Simulation summary

crystal & case & functional & remark & trap energy E_T − E_V for the +1/0 transition, with respect to the a-Si₃N₄ valence band [eV] & (+1/0) charge transition level below the CBM of amorphous Si₃N₄ [eV] & trap energy E_T − E_V for the +1/0 transition, with respect to the a-SiO₂ valence band [eV] & (+1/0) charge transition level below the CBM of amorphous SiO₂ [eV] \\
\hline
N dangling bond (backed by two Si) near the interface of SiO2 on Si3N4 (model 2) & 1.2 Å into the a-Si₃N₄ from interface 2 & HSE06 hybrid DFT & one site in one model; the glass itself may hold the carrier; this method missed its lab check & 0.11 & 4.34 & 2.73 & 4.75 \\